LAK on r2SCAN geometries gives a Zn atom (bonded to 3 O; to 4 O without the defect; 2.75 Å from the defect) at an O vacancy (charge 0; the missing O was bonded to 1 Ga and 3 Zn; nearest metals Ga at 1.6 Å, Zn at 1.7 Å, Zn at 2.6 Å, Zn at 2.8 Å and Ga at 3.2 Å) in amorphous Ga-Zn oxide (Ga:Zn = 1:5) (remark: such values missed their lab check; a learned potential made the glass) a C_Q (e²qQ/h) of ⁶⁷Zn of 59.6 MHz.
rev-vdW-DF2 predicts that solid Gd(C11H21Si2)3 (C11H21Si2 has SMILES C[Si](C)(C)c1cc[c-]([Si](C)(C)C)c1) (molecular solid, P21/c, 4 f.u. per primitive cell, assumed isostructural with the yttrium analogue) has a density of 1.281 g/cm3 and a unit cell dimension along the unique axis of 13.529 Å.
DFT (r2SCAN) predicts that an In atom (with a share of the trapped electrons; neighbours O at 2.08, 2.26, 2.28, 2.37 and 2.38 Å; nearest metal Ga at 2.72 Å; 1.91 Å from the defect) at an O vacancy (charge 0; the missing O was bonded to 2 In and 2 Ga; nearest metals Ga at 1.8 Å, In at 1.9 Å, Ga at 2.4 Å, In at 2.6 Å and Ga at 3.4 Å) in amorphous InGaZnO4 with a low mass density of 5.53 g cm⁻³ (remark: a learned potential made the glass) has an increase in s-electron count within the atomic sphere relative to the same atom without the defect of 0.09.
harmonic transition-state theory on rev-vdW-DF2 gives the reaction Rh(MeCp)* + H* → Rh* + MeCpH* on Rh(100) (MeCpH: 1-methylcyclopentadiene) (remark: this method missed its lab check on barriers; a ligand is bound by another atom than usual; an adsorbate's ring lies on the surface, and has nearly left its metal; the saddle is only one stage's, and another may be higher; the barrier may be far too high, as the path may not begin at the reactant's lowest pose; DFT didn't follow the whole path) a log₁₀(k_1/s⁻¹), forward step, per site with θ = 1 for each adsorbed reactant, T = 200 °C of -2.4, a log₁₀(k_1/s⁻¹), forward step, per site with θ = 1 for each adsorbed reactant, T = 300 °C of 0.3 and a log₁₀(k_1/s⁻¹), forward step, per site with θ = 1 for each adsorbed reactant, T = 400 °C of 2.2.
HSE06 on r2SCAN geometries predicts that a Ga atom (neighbours O at 1.87, 1.91, 1.98 and 2.00 Å; H at 1.68 Å; nearest metal Ga at 2.88 Å; 1.68 Å from the defect) at an O vacancy holding one H (charge +1; as H on metal; the missing O was bonded to 2 Ga and 1 Zn; nearest metals Ga at 1.7 Å, Zn at 1.8 Å, Ga at 3.0 Å, Zn at 3.3 Å and Ga at 3.5 Å) in amorphous gallium zinc oxide with an atomic Ga:Zn ratio of 2:1 (remark: such values missed their lab check; a learned potential made the glass) has a C_Q (e²qQ/h) of ⁷¹Ga of -8.5 MHz and a quadrupole asymmetry parameter η of 0.72.
HSE06 ΔSCF on r2SCAN+rVV10 geometries predicts that a surface Hf atom (bonded to 3 O and 4 F, and to O of the adsorbate; 2.1 Å below the adsorbate-free surface's top heavy atom) beside intact adsorbed CF3COOH on fluorinated monoclinic HfO2(-111), with 18.3 F per nm² (coverage 0.76 per nm²) (remark: its lab check passed, but had no case like this; the surface is metastable, as it has a lower form; a bond of the surface opens; less sure for a transition metal in a compound) has a Hf 4f7/2 binding energy shift relative to the substrate peak of 1.13 eV.
hybrid DFT (HSE06) predicts that the Nb_Zr–H_i pair in baddeleyite (zirconia) (charge +1, spin 1/2, about C1 symmetry, nucleus: Zr with 7 O at 2.05 to 2.26 Å, 3.54 Å from the atom with the most spin) (remark: not checked against measurements) has a ⁹¹Zr quadrupole coupling constant C_Q of -22.0 MHz and a η of 0.29.
DFT (r2SCAN) gives an O atom (bonded to 3 Zn; to 1 In and 3 Zn without the defect; 1.48 Å from the defect) at an O vacancy holding two H (charge +2; as one H on metal and a hydroxyl; the missing O was bonded to 3 In and 1 Zn; nearest metals In at 2.0 Å, Zn at 2.3 Å, In at 2.4 Å, In at 2.8 Å and Zn at 2.8 Å) in amorphous In-Ga-Zn oxide (In:Ga:Zn = 2:1:3) (remark: not checked against measurements; a learned potential made the glass; without the cell's charged background, about 0.2 eV higher per unit of positive charge; with the core hole its sign may differ) an initial-state O 1s core-level binding energy shift relative to the O average in the defect-free film of 0.10 eV and an O 1s BE shift (initial state only, same atom, defective minus pristine) of -0.12 eV.
harmonic transition-state theory on rev-vdW-DF2 predicts that the reaction Si3H8* → SiH3SiH2* + SiH3* on Si-terminated Mo3Si(110) precovered with 5.9 I per nm² (1.35 nm² cell) (remark: this method missed its lab check on clean surfaces' barriers; an adsorbed state may be short-lived; the layer rearranges into a higher form than its reference, and a lower one may exist; no saddle, and the path may rise further) has a log₁₀(k_−1/s⁻¹), reverse step, per site with θ = 1 for each reacting adsorbate, T = 300 °C of 2.6.
transition-state theory with Eckart tunneling on PW6B95-D3(BJ)//ωB97X-D3(BJ) gives the gas-phase oxidative addition IrH(PF3)3 + H2O → IrH2(OH)(PF3)3 (remark: the same calculation in ωB97M-V missed its lab check on rates; may be far slower at low pressure) a common logarithm of the high-pressure limiting rate coefficient in cm³ molecule⁻¹ s⁻¹ at 100 °C of -29.2, a common logarithm of the high-pressure limiting rate coefficient in cm³ molecule⁻¹ s⁻¹ at 200 °C of -26.0, a common logarithm of the high-pressure limiting rate coefficient in cm³ molecule⁻¹ s⁻¹ at 300 °C of -23.9 and a common logarithm of the high-pressure limiting rate coefficient in cm³ molecule⁻¹ s⁻¹ at 400 °C of -22.3.
HSE06 on r2SCAN geometries predicts that an O atom (bonded to 4 Zn at 1.95 to 2.02 Å) in amorphous In-Zn oxide (In:Zn = 1:2) (defect-free, quenched sample 3) (remark: such values missed their lab check; a learned potential made the glass) has a ¹⁷O quadrupolar coupling constant C_Q of 2.66 MHz.
r2SCAN with half a core hole predicts that an O atom (neighbours Ga at 1.89 Å (which has 4 O), Zn at 1.97 Å (4 O), In at 2.13 Å (5 O), In at 2.21 Å (5 O); 2.91 Å from the defect) at an O vacancy (charge +2; the missing O was bonded to 1 In, 1 Ga and 2 Zn; nearest metals Zn at 2.1 Å, In at 2.5 Å, Ga at 2.6 Å, Zn at 2.7 Å and Zn at 3.5 Å) in amorphous In-Ga-Zn oxide (In:Ga:Zn = 4:2:3) (1 eV broadening, energy scale calibrated to ZnO's measured peak) (remark: not checked against measurements; a learned potential made the glass; includes a lasting rearrangement of the glass) has an O K-edge absorption cross section at the 1st of 2 peaks of 1.34 Mb and a X-ray absorption cross-section σ at the 2nd of 2 O K-edge peaks of 0.90 Mb.
hybrid DFT (HSE06) predicts that C interstitial in an Ru(0001)/amorphous Al2O3/Ru(0001) stack (1.1 Å from the outermost electrode layer at interface 1, areal density 10.5×10¹³ cm⁻²) (remark: one site in one model; its own relaxation would lower it; run without spin; not checked against measurements) has a formation energy at the electrode's Fermi level (against graphite) of 0.25 eV.
LDA on r2SCAN+rVV10 geometries predicts that a shorted capacitor of polar (Pca21) Hf0.5Zr0.5O2 (001) between O-ended IrO2(100) electrodes (8 cation planes thick, ordered alloy, rutile IrO2 strained to fit the film, abrupt single-domain model, polarization counted from cubic fluorite, with 1 O removed for each outermost cation at its top interface, polarized toward the top interface) (remark: not checked against measurements; some inner layers became tetragonal or distorted; an electrode reconstructed) has an electric field in the film perpendicular to the interfaces (positive in the polarisation direction) of -9.8 MV/cm.
TASK predicts that V_Ga near the interface of SiO2 on polar Al0.25Ga0.75N surfaces (5.8 Å deep in Al0.25Ga0.75N, measured from interface 1 (metal-polar (0001) face of Al0.25Ga0.75N against SiO2), 4 N neighbours) (remark: one site in one model; one charge is only metastable; the defect moves or rebonds away from this site; a broken-symmetry spin state; the same calculation in HSE06 missed its lab check) has an E(+2/+1) − E_V, with E_V of Al0.25Ga0.75N of -0.67 eV.
r2SCAN with a full core hole predicts that an O atom (of a hydroxyl; neighbours In at 2.10 Å (which has 6 O), In at 2.27 Å (6 O), In at 2.48 Å (7 O); H at 0.973 Å; 0.97 Å from the defect) at interstitial H (charge +1; as a hydroxyl; nearest metals In at 2.4 Å, In at 2.4 Å, In at 2.5 Å, In at 2.7 Å and In at 3.5 Å) in amorphous In2O3 (1 eV broadening, energy scale calibrated to ZnO's measured peak) (remark: such values missed their lab check; a learned potential made the glass; the structure isn't a minimum in HSE06) has an O K-edge absorption threshold (taken at a cross-section of 0.25 Mb) of 533.56 eV, a centroid energy of the O K-edge absorption spectrum between 528 and 548 eV of 538.97 eV, an O K-edge NEXAFS peak position (1st of 2) of 535.7 eV and an E_peak (O K-edge XAS, 2nd of 2 peaks) of 539.7 eV.
DD-PBE0 on HSE06 geometries gives the P_Si–Va_Zr pair in zircon (ZrSiO4) (charge 0, spin 1/2, about C1 symmetry, nucleus: O with 1 Si at 1.70 Å and 1 Zr at 2.38 Å, with the most spin) (remark: this charge is never the stable one) a ¹⁷O A_iso of -40.9 MHz, a ¹⁷O dipolar hyperfine coupling T (A∥ = a_iso + 2T) of -132 MHz, a ¹⁷O nuclear quadrupole coupling e²Qq/h of -15.0 MHz and a Voronoi spin population of the atom of 0.897 electrons.
rev-vdW-DF2 gives the reaction Mo(C6H6)(CO)3* → Mo(cyclo[CCHCHCHCHCH])(CO)3* + H* on Mo(110) precovered with 11.4 H per nm² (1.75 nm² cell) (remark: this method missed its lab check on clean surfaces' barriers; the barrier may be too high, as the path starts above the reactants' lowest state) an activation barrier relative to the adsorbed reactant of 2.34 eV and an E_TS relative to the gas-phase reactant of -2.19 eV.
RPBE//r2SCAN+rVV10 gives the reaction 1/2 F2(g) → F(surface) on Au(100) + 5.9 F/nm² (adsorbed on the bare surface) (1.34 nm² supercell) (remark: r2SCAN+rVV10 missed its lab check) a mean energy change of the reaction on going from zero to this coverage of -1.54 eV and an average ΔE of reaction over the coverage range from 3.0 per nm² to the present coverage of -1.41 eV.
LDA on r2SCAN+rVV10 geometries gives Si dopant on the Hf site at the 180° (010) domain wall in orthorhombic Pca2_1 HfO2 (with the tetragonal pattern reversed and the polar layers in register, which is locally Pbca, at -2% biaxial strain across the polar axis, charge 0, defect at (0, 0, 0) of the non-polar parent's cell, one defect per 52 Å² of wall, wall moving with oxygen crossing the cation plane) (remark: not checked against measurements) an E_b of the pristine domain wall (same wall area) of 0.775 eV.
DFT (PBEsol) gives perovskite-type CaTiO3 in which strontium replaces 4 of the calcium atoms and hafnium replaces 4 of the titanium atoms in 8 formula units (single quasirandom configuration, fully relaxed at zero pressure) (remark: not checked against measurements; the perovskite cell's tilts and polarity may come from its cation order) an E − 0.5 E(perovskite CaTiO3) − 0.5 E(perovskite SrHfO3) of 112.6 meV per formula unit.
PBE0-D3(BJ)//ωB97X-D3(BJ) gives the product complex of the gas-phase ligand exchange Al(C2H5)2(CH3) + Al(CH3)3 → Al(C2H5)(CH3)2 + Al(C2H5)(CH3)2 (spin singlet) (remark: not checked against measurements) an enthalpy relative to the separated reactants at 298 K of -97.6 kJ/mol.
optB88-vdW on rev-vdW-DF2 geometries gives an ordered monolayer of the alcohol C8H18O (R-OH → RO* + H*, R = octyl, H* on a surface anion) on unfunctionalized MgO(100) (surface density 4.55 molecules per nm², 2 in each cell) (remark: not checked against measurements; protons moved, so the layer isn't quite the equation's product) a reaction energy per molecule relative to the uncoated surface and gas-phase molecules (negative = favorable) of -1.70 eV.
r2SCAN ΔSCF gives an O atom (of a hydroxyl; neighbours Ga at 1.95 Å (which has 5 O), Ga at 2.18 Å (5 O); H at 0.965 Å; 0.97 Å from the defect) at interstitial H (charge -1; as a hydroxyl; nearest metals Ga at 2.6 Å, Ga at 2.7 Å, Ga at 2.8 Å, Ga at 2.9 Å and Ga at 3.0 Å) in amorphous indium gallium oxide with an atomic In:Ga ratio of 1:5 (remark: a learned potential made the glass; metals trap two of the electrons, and in HSE06 such forms are almost never as stable as charge +1; includes a lasting rearrangement of the glass; without the cell's charged background, about 0.2 eV higher per unit of positive charge) an O 1s chemical shift in binding energy, referenced to the average of all O sites in the defect-free film of 0.35 eV.